1. hexagonal TiO (space group #194): PBEsol ρ_calc 5.650 g/cm3, average nearest-neighbor distance 2.123 Å, a 2.819 Å, cell length c 5.457 Å, shortest interatomic distance involving Ti 2.123 Å [expt.: TiO (phase not stated): density 4.88 g/cm³]
2. CoPdNiSi6 (space group P3m1): MACE-MPA-0 (machine-learned potential) (remark: without LO-TO splitting) highest optical phonon frequency at Γ 356 cm-1